First-principles data

interstitially incorporated H close to where the SiO2 film meets the 4H-SiC(1-100) substrate, host a-SiO2, depth from interface 1: 1.7 Å, bonded neighbors: 1 O at q = +1, 1 O at q = -1 / TASK (remark: one site in one model; its rebonding leaves an atom further out short of a bond; involves a charge that breaks a bond of the interface's own; the H stays a proton, with its electrons on the stack's own atoms; the same calculation in HSE06 missed its lab check) / transition level above valence band of 4H-SiC (+1/0): 0.43 eV / transition level above valence band of 4H-SiC (0/-1): 1.60 eV